Simulation summary

Compound, Space group, Case, Method, Remark, Surface energy [J/m2]
orthorhombic ZnSnAsP(001) slab, "I2_12_12_1, orthorhombic", -, r²SCAN, may be polar, 1.0
tetragonal Nb2Si(111) slab, "I4/mcm, tetragonal", -, r²SCAN, -, 2.5
monoclinic ZnMnSi2O6(010) slab, "P2_1/c, monoclinic", -, r²SCAN+U, perhaps lowered by a distortion, 1.3
Li6TaNbTe8, P-4m2, (001) surface, r²SCAN, may be polar, 0.3